Formula & Space group & Case & Method & Remark & Result \\
\hline
tetragonal ZrPtIn$_{5}$ & P4/mmm, no. 123 & Al$_\text{In}$ (11-fold site), on 1 of 20 sublattice sites & HSE & - & DOS within ~0.4 eV of E$_{F}$ 0.358 states/eV per atom \\
Sn3Ge7 & Imm2 & neutral Ge vacancy (site 3 of 7), 30-atom cell & r²SCAN & - & DOS within ~0.4 eV of E$_{F}$ 0.218 states/eV per atom \\
Zr2Fe3Ge & P63/mmc & neutral Zr vacancy, 36-atom cell & r2SCAN+rVV10 & - & DOS within ~0.4 eV of E$_{F}$ 0.561 states/eV per atom; electron spin polarization in an energy window around E$_{F}$ -16.21 %; net spin magnetisation per cell 29.76 Bohr magnetons; largest single-site spin moment (m$_{max}$) 2.413 Bohr magnetons \\
monoclinic BaCu$_{4}$P$_{2}$ & P2/m, no. 10 & - & WC & - & DOS within ~0.4 eV of E$_{F}$ 0.349 states/eV per atom \\
A15 Nb$_{3}$Pt & - & Cu$_\text{Pt}$, on 1 of 8 sublattice sites & SG4 & - & DOS within ~0.4 eV of E$_{F}$ 1.066 states/eV per atom \\
cubic Nb$_{3}$Ni & Pm-3n, no. 223 & neutral Va$_\text{Ni}$, supercell of 32 atoms & HSEsol & - & DOS within ~0.4 eV of E$_{F}$ 0.831 states/eV per atom \\
orthorhombic Ba$_{2}$SrGe$_{6}$ & Immm, no. 71 & Ta$_\text{Sr}$, on 1 of 4 sublattice sites & TM & - & DOS within ~0.4 eV of E$_{F}$ 0.288 states/eV per atom \\
FePd8Cu2 & C2/m & - & GGA-PBEsol & - & DOS within ~0.4 eV of E$_{F}$ 1.002 states/eV per atom; electron spin polarization in an energy window around E$_{F}$ -17.29 %; largest single-site spin moment (m$_{max}$) 3.348 Bohr magnetons \\
ε-TiO & - & Fe$_\text{Ti}$ (6-fold site), on 1 of 18 sublattice sites & HISS & doubtful: the cells may be in different spin or electronic states, so their differences needn't come from the stated change & DOS within ~0.4 eV of E$_{F}$ 0.132 states/eV per atom; electron spin polarization in an energy window around E$_{F}$ -6.66 %; net spin magnetisation per cell 4.989 Bohr magnetons \\
trigonal HfZrS$_{3}$Te & P-3m1, no. 164 & Br$_\text{S}$ (site 3 of 3), on 1 of 18 sublattice sites & MS0 & - & DOS within ~0.4 eV of E$_{F}$ 0.277 states/eV per atom \\
cubic Fe$_{7}$Rh & Im-3m, no. 229 & Mn$_\text{Rh}$, on 1 of 4 sublattice sites & GGA-PBEsol & - & DOS within ~0.4 eV of E$_{F}$ 0.943 states/eV per atom; electron spin polarization in an energy window around E$_{F}$ 25.01 %; net spin magnetisation per cell 68.8 Bohr magnetons; largest single-site spin moment (m$_{max}$) 2.478 Bohr magnetons \\
tetragonal MnGaAl & P4$_{2}$/mmc, no. 131 & neutral Mn$_\text{Al}$, supercell of 24 atoms & GGA-PBEsol & - & DOS within ~0.4 eV of E$_{F}$ 0.704 states/eV per atom; electron spin polarization in an energy window around E$_{F}$ 7.79 %; largest single-site spin moment (m$_{max}$) 2.789 Bohr magnetons \\
cubic Sc$_{6}$Al$_{2}$CN & Fm-3m, no. 225 & neutral Va$_\text{Al}$, supercell of 40 atoms & DFT-LDA & - & DOS within ~0.4 eV of E$_{F}$ 0.595 states/eV per atom \\
orthorhombic Mg$_{4}$La$_{2}$PtAg & Amm2, no. 38 & neutral Va$_\text{La}$ (next to 3 Ag and 10 Mg), supercell of 32 atoms & GGA-PBEsol & - & DOS within ~0.4 eV of E$_{F}$ 0.608 states/eV per atom \\
cubic TiMoMn$_{4}$ & F-43m, no. 216 & neutral Mn$_\text{Ti}$, supercell of 24 atoms & HSE & - & DOS within ~0.4 eV of E$_{F}$ 0.421 states/eV per atom; electron spin polarization in an energy window around E$_{F}$ 21.90 %; net spin magnetisation per cell 30.02 Bohr magnetons; largest single-site spin moment (m$_{max}$) 3.777 Bohr magnetons \\
rhombohedral PtNiPb$_{2}$O$_{6}$ & R3, no. 146 & substitutional vanadium impurity at the Pb site (site 2 of 2), on 1 of 6 sublattice sites & BEEF-vdW & not the ground state & DOS within ~0.4 eV of E$_{F}$ 0.322 states/eV per atom; electron spin polarization in an energy window around E$_{F}$ -21.30 %; net spin magnetisation per cell 5.212 Bohr magnetons; largest single-site spin moment (m$_{max}$) 1.448 Bohr magnetons \\
tetragonal La$_{2}$CdAs$_{4}$ & P-4m2, no. 115 & - & r2SCAN-L & - & DOS within ~0.4 eV of E$_{F}$ 0.248 states/eV per atom \\
tetragonal Mn$_{3}$Pd$_{12}$Sb & P4/mmm, no. 123 & neutral Mn$_\text{Pd}$ (site 5 of 5), supercell of 32 atoms & GGA-PBEsol & - & DOS within ~0.4 eV of E$_{F}$ 0.773 states/eV per atom; electron spin polarization in an energy window around E$_{F}$ 10.81 %; net spin magnetisation per cell 31.07 Bohr magnetons; largest single-site spin moment (m$_{max}$) 3.933 Bohr magnetons \\
Ta3W2Mo3 & R-3m & - & r²SCAN & - & DOS within ~0.4 eV of E$_{F}$ 0.543 states/eV per atom \\
tetragonal MnPdNi$_{4}$ & P4mm, no. 99 & - & MS-B86bl & - & DOS within ~0.4 eV of E$_{F}$ 0.870 states/eV per atom; electron spin polarization in an energy window around E$_{F}$ -54.53 %; largest single-site spin moment (m$_{max}$) 3.783 Bohr magnetons \\
tetragonal La$_{2}$Y$_{6}$Ag$_{3}$Au & I4mm, no. 107 & - & r²SCAN & - & DOS within ~0.4 eV of E$_{F}$ 1.016 states/eV per atom; highest Γ-point phonon frequency of the simulation cell 149.8 cm-1; E$_{mix}$ (ref. LaY$_{3}$Ag$_{2}$ and LaY$_{3}$Au$_{2}$, both P4/mmm) -1.873 meV per atom \\
triclinic Nb$_{5}$C$_{2}$ & P-1, no. 2 & neutral Va$_\text{Nb}$ (site 1 of 3), supercell of 28 atoms & HSE03 & - & DOS within ~0.4 eV of E$_{F}$ 0.554 states/eV per atom \\
CaTi2In2Ga2 & Imm2 & - & r²SCAN & - & DOS within ~0.4 eV of E$_{F}$ 0.736 states/eV per atom; Hill-averaged shear modulus G$_{H}$ 46.94 GPa; isotropic Young's modulus in the Voigt–Reuss–Hill (VRH) scheme 118.0 GPa; E$_{mix}$ (ref. CaTi$_{2}$Ga$_{4}$ and CaTi$_{2}$In$_{4}$, both I4/mmm) 34.29 meV per atom; Poisson's ratio (Voigt–Reuss–Hill average) 0.256; speed of sound (longitudinal, polycrystalline) 4.889 km s⁻¹ \\
tetragonal BaMg$_{8}$Al$_{4}$ & I4/mmm, no. 139 & - & GGA-PBEsol & - & DOS within ~0.4 eV of E$_{F}$ 0.402 states/eV per atom \\